Simulation summary

Q: What does DFT (PBEsol) give for LiCdPTe4 in I-4?
A: The enthalpy of formation is -0.17 eV atom⁻¹.

Q: What does r²SCAN+SOC give for orthorhombic intermetallic La3In2 in Immm?
A: The enthalpy of formation is -0.56 eV atom⁻¹.

Task: estimate the mBEEF result for TiNbC in Cm.
Answer: enthalpy of formation -0.61 eV atom⁻¹

Q: What does PBEsol+DMFT give for hexagonal SnFe3Ge2 (tin iron germanide) in P6/mmm (uniaxially strained by -1.5% along [11-20])?
A: The highest long-lived on-site d-electron moment in the paramagnetic (PM) phase is 1.257 μB, the highest instantaneous on-site magnetic moment of the d electrons is 2.036 μB and the quasiparticle mass renormalization is 2.919.